crystal, symmetry, case, theory, median energy of the optical transitions [eV], energy relative to the unstrained cell [meV/atom], "uniaxial stress, positive in tension [GPa]"
Ba3V2O8, R-3m, +0.5% uniaxial strain along [1-100], r2SCAN meta-GGA, 7.979, 0.066, 0.390